DFT results

oxygen vacancy (V_O) in low-density amorphous InGaZnO$_4$ (ρ = 5.53 g/cm³), E$_F$ at CBM, ½O$_2$ as reference state, 168-atom structure no. 6 by HISS (remark: a learned potential made the glass; not checked against measurements) -> E$_{form}$,min + E$_{mig}$ (long-range), charge +2 4.98 eV